BiBr$_3$ (R$\bar{3}$) by LDA (VWN) -> theoretical band gap 2.7 eV
CoNiCu$_5$ (Cm) by PET-OMat-S (machine-learned potential) -> incompressibility 159 GPa